Compound; Space group; System; Method; Remark; Result; experiment
La3Th; P4/mmm; -; PBEsol; -; resistivity of a square wire of width 8 nm at 300 K 94.3 μΩ-cm; -
K2Si4O9 (potassium tetrasilicate); C2; -; r2SCAN; -; "calculated density 2.31 g/cm^3; decomposition energy ΔEd (compound minus competing phases) 22 meV/atom; atomization energy per atom 5.90 eV atom⁻¹"; K2Si4O9 (phase not stated): density = 2.335 g/cm³
AlOCl (aluminum oxychloride); Pca21; -; r2SCAN+D4; -; "calculated density 2.34 g/cm^3; decomposition energy ΔEd (compound minus competing phases) 33 meV/atom"; AlOCl (Pmmn): density = 2.6 g/cm³ (powder, X-ray density, X-ray diffraction)
Ba3Ti3O6(BO3)2; P-62m; -; r2SCAN; without LO-TO splitting; ω_max(Γ) 1326 cm⁻¹; -
dolomite-type barium titanium borate; -; -; r2SCAN; -; "calculated density 4.18 g/cm^3; decomposition energy ΔEd (compound minus competing phases) -8 meV/atom; atomization energy per atom 6.67 eV atom⁻¹"; -
Li2PtP; R3m; wavelength: 633, thickness: 10; r2SCAN, from the optical spectrum; -; ħω_p (Drude) 5.90 eV; -
K2Mo3S3; P-6m2; -; r2SCAN+rVV10; -; "maximum Drude plasma frequency 3.95 eV; maximum-to-median ratio of the three principal plasma frequencies 5.0"; -
Cs2Cu2SnS4; Fddd; -; r2SCAN; -; formation energy -0.85 eV atom⁻¹; -
BaPbBr3Cl; Pmc21; -; PBE0; -; average volume per atom 32.0 A^3/atom; -
InGeTe3; R-3; -; a calculation of effective masses (r2SCAN on HSE06+D3's structure, without spin-orbit coupling); -; "smallest principal effective mass of holes 0.42 m0; maximum eigenvalue of the hole effective-mass tensor 0.63 m0; splitting between the top two valence bands at the VBM 0.53 eV; smallest vertical gap to the next band up among states near the conduction band edge 1.10 eV; closest approach in energy of the top valence band to the next lower band around the VBM 0.05 eV; mean m* of the heavier charge carrier (r²SCAN) 0.48 m0"; -
CsAu(IO3)4; P1; wavelength: 1064; crystal optics for second-harmonic generation (r2SCAN's bands, shifted to HSE06's gap); -; "SHG walk-off angle (best PM direction, 1064 nm fundamental) 7.5 deg; 1064 nm birefringence 0.244; shortest phase-matched second-harmonic wavelength 361 nm"; -
Na3PS4 (sodium thiophosphate); I-43m; -; r2SCAN+rVV10; -; "largest squared coupling factor of the longitudinal thickness mode 29.6 %; maximum longitudinal piezoelectric constant e33 1.11 C/m2; hydrostatic charge constant (dh) 0.0 pC/N; highest piezoelectric coupling k² for thickness-shear vibration 81.8 %"; -
CsLiMoO4 (cesium lithium molybdate); P3c1; -; r2SCAN+U; -; formation energy -2.19 eV atom⁻¹; -
MgHfBi; I4/mmm; -; r2SCAN; -; "calculated density 9.43 g/cm^3; decomposition energy ΔEd (compound minus competing phases) 34 meV/atom; atomization energy per atom 3.73 eV atom⁻¹; N(EF) 0.43 per eV per atom"; -
SrTiN2; P4/nmm; -; r2SCAN, of the electrons alone, at long wavelengths; -; "birefringence magnitude 0.174; RI 2.696"; -
NaN3 (sodium azide); Immm; -; HSE06; -; magnetization M 0.00 Bohr magnetons per atom; -
Ga3PTe3; C2221; -; r2SCAN with spin-orbit coupling; -; "spin splitting at the top of the valence band with the r2SCAN meta-GGA 0.000 meV; valence-band-edge Rashba constant calculated with r²SCAN 0.15 eV Å; fraction of the valence-band-edge spin texture along a single axis (r2SCAN) 65 %; overall weight of one spin axis in the VB-edge spin texture with the r2SCAN meta-GGA 65 %; r2SCAN spin splitting at the conduction band minimum 3 meV"; -
Ra2CaSi; P4/nmm; -; r2SCAN; -; formation energy -0.30 eV atom⁻¹; -
defect chalcopyrite mercury thiogallate; I-4; -; a calculation of effective masses (r2SCAN on HSE06's structure, without spin-orbit coupling); -; "average hole effective mass 1.30 m0; DOS effective mass of electrons mde 0.22 m0; smallest principal value of the conduction-band effective mass tensor 0.20 m0; electron effective mass in the heaviest direction 0.28 m0; interband spacing to the next-higher band at the electron band edge 1.98 eV; hole density-of-states effective mass 4.46 m0"; -
SnBrF; P4/nmm; -; r2SCAN+rVV10; -; "frequency of the lowest Γ-point optical mode -80 cm⁻¹; top of the phonon spectrum at Γ with the LO–TO correction applied 355 cm⁻¹"; -
Zr6CoSn2; P-62m; -; r2SCAN; -; magnetization M 0.00 Bohr magnetons per atom; -
Ni2MnO4; Cmmm; -; HSE06; -; magnetization M 0.43 Bohr magnetons per atom; -
B2 MgAu; Pm-3m; -; PBEsol; -; "logarithmically averaged phonon energy ħω_log 8.0 meV; λ⟨ω²⟩ 68 meV²"; -
Tc2Os7C; P63/mmc; -; r2SCAN; -; formation energy 0.03 eV atom⁻¹; -